Calculated properties

- monoclinic NaCoTiO₄(0 1 0) surface [P2₁/m], NSP calculation: r2SCAN E_vac − E_VBM 2.17 eV
- La3AgO6 [P2/m], (110) surface: r2SCAN E_vac − E_VBM 5.61 eV
- monoclinic Cs₂Ge₂SiO₇(0 0 1) surface [C2]: r2SCAN+rVV10 E_vac − E_VBM 5.29 eV
- HoWO4Br [P-1], (001) surface: r2SCAN (remark: 4f levels left out) E_vac − E_VBM 7.64 eV
- tetragonal Ag₂PbZnS₄(1 0 0) surface [I4̄]: r2SCAN+rVV10 E_vac − E_VBM 5.59 eV
- monoclinic Bi₂Ti₄O₁₁(1 0 0) surface [C2/c]: r2SCAN E_vac − E_VBM 6.33 eV
- orthorhombic Cs₂MgHg₂Te₄(0 1 0) surface [Ibam]: r2SCAN E_vac − E_VBM 4.84 eV
- GaRhO3 [P63/mmc], (0001) surface: r2SCAN E_vac − E_VBM 5.91 eV
- monoclinic Ti₅Sn₂O₁₂(1 0 0) surface [P2₁/m]: r2SCAN+U+rVV10 E_vac − E_VBM 5.98 eV
- cubic TlInCl₂(1 0 0) surface [P2₁3]: r2SCAN E_vac − E_VBM 5.15 eV
- tetragonal NaLiF₂(1 1 0) surface [P4/mmm]: r2SCAN E_vac − E_VBM 7.29 eV
- monoclinic AgMgGaTe₃(0 1 0) surface [Cm]: r2SCAN+rVV10 E_vac − E_VBM 5.40 eV
- hexagonal BeSc₂CO₂(101̄0) surface [P6₃mc]: r2SCAN E_vac − E_VBM 4.32 eV
- PbGe2O6 [P-31m], (10-11) surface: r2SCAN E_vac − E_VBM 7.64 eV
- monoclinic LiSb(PO₄)₂(0 0 1) surface [C2/m]: r2SCAN E_vac − E_VBM 7.88 eV
- orthorhombic MgCdPN₃(0 1 0) surface [Pna2₁]: r2SCAN E_vac − E_VBM 3.89 eV